Computed values

Compound; Space group; Case; Theory; Remark; Result; observed
rhombohedral Cu5Pt3; R-3m, #166; -; PBEsol; -; E_f -0.12 eV atom⁻¹; -
In3Al2N5; I-4m2; -; HSE06; -; computed minimum direct energy gap 1.527 eV; Al0.40In0.60N (alloy, P63mc): optical gap = 2.3 eV (film, 298 K, apparent gap, high residual carrier concentration, optical transmittance)
D03 AlCu3; -; uniaxial strain ∥ [111]: -0.75%; PET-OMat-S (machine-learned potential); without LO-TO splitting; ω_max(Γ) 295 cm-1; -
Cs2H2FCl3; Fmm2; -2.4% uniaxial strain along [100]; PET-OMat-S (machine-learned potential); -; volume per atom 29.1 Å³ per atom; -
triclinic Be2O3S3ScW; P1, #1; -; PBEsol; -; E_f -1.68 eV atom⁻¹; -
tetragonal Ga4LuN5; I4/m, #87; -; rev-vdW-DF2; -; computed energy gap 0.96 eV; -
rhombohedral ClF6K; R-3, #148; uniaxial strain ∥ [11-20]: +1.5%; HSE06; -; computed minimum direct energy gap 4.459 eV; -
KIrS2; R3m; -; r2SCAN; -; CBM effective mass 0.44 m0; -
trigonal CLa2; P-3m1, #164; with the lattice vectors of Y2C; r2SCAN; -; "average nearest-neighbour interatomic distance 2.534 Å; average distance from the La site to its 3 nearest neighbors 2.534 Å"; -
tetragonal Al7Ba2Mg; P-4m2, #115; -; r2SCAN; -; "ρ_ab (phonon-limited, 300 K) 16.92 micro-ohm cm; 300 K lattice-scattering resistivity along c 126.3 micro-ohm cm; λ_ep 0.227; electron MFP at 300 K 14.05 nm"; -
rhombohedral CaLa2O6Sn; R3, #146; -; MACE-MPA-0 (machine-learned potential); -; volume per atom 15.2 Å³ per atom; -
Y2PdAg; P4/mmm; -; LDA+U+SOC; doubtful; average DOS within approximately ±0.2 eV of the Fermi level 0.713 states/eV per atom; -